First-principles data

When the band of the Mo-Cl stretch of Cl bonded to Mo (mixed with the wag of NH2 bonded to Si; 2 modes per cell) at the reacting site after the step N-H* + MoO2Cl2 → N-MoO2Cl* + HCl on Si(100)-(2×1) with 0.5 ML NH2 and 0.5 ML H (one of each on every dimer, NH2 all on one side of the row) (1.2 nm² cell) is calculated with PBEsol (remark: not checked against measurements; the product may have lower forms), the IR intensity per cell with the field normal to the surface is 23 km/mol.

When the band of the bend of OH bonded to Hf and Si (one mode per cell) at the reacting site before the step O-HfCl3* + H2S → O-HfCl2(SH)* + HCl (earlier: HfCl4 binds at O-H and loses Cl as HCl) on low-cristobalite SiO2(101) (single-silanol coverage: 4.9 nm⁻²) (1.6 nm² cell) is calculated with PBEsol (remark: not checked against measurements; rough, from few k-points), the IIR per cell (in-plane, x + y) is 96 km/mol.